WO3 (P63cm) / r²SCAN+U / net magnetization: 0.00 μ_B/atom
Na3Fe2Co10As36 (P-3) / r2SCAN / calculated energy gap: 0.00 eV
In3AsS3 (R-3m) / HSE06 / calculated energy gap: 0.71 eV
AgZn2AlTe4 (I-42m) / G₀W₀@r²SCAN (with r²SCAN's spin-orbit coupling added) / calculated minimum direct gap minus fundamental gap from G0W0 with spin-orbit coupling: 0.00 eV